We ran r²SCAN on HSE06 geometries on the vacancy-vacancy pair (V_O–V_Hf) in hafnium dioxide [Pca21, #29] (charge -1, spin 1/2, on the O site with 3 Hf at a mean 2.10 Å, about C1 symmetry, nucleus: Hf with 8 O at 2.05 to 2.71 Å, 2.71 Å from the atom with the most spin) (remark: this charge is never the stable one; the electron may be partly the host's own) and found that its net spin on the atom (in its Voronoi cell) is -0.007 electrons.